DFT results

Compound  System  Method  Remark  Stable charge across the gap of amorphous In3GaZn2O8 [e]
substitutional Ga on an Al site near the amorphous Al2O3/amorphous In3GaZn2O8 interface  d = 0.3 Å from interface 1 into a-In3GaZn2O8, local coordination 5 × O  r2SCAN  one site in one model; shallow levels aren't counted  0.00